## Hf segregated at the Σ5 (310)[001] symmetric tilt grain boundary in fcc Cu, A = 0.81 nm² per solute
DFT-r2SCAN results
remark: not checked against measurements
E(solute at its as-cleaved free-surface site) − E(solute on a substitutional site in bulk Cu): 0.01 eV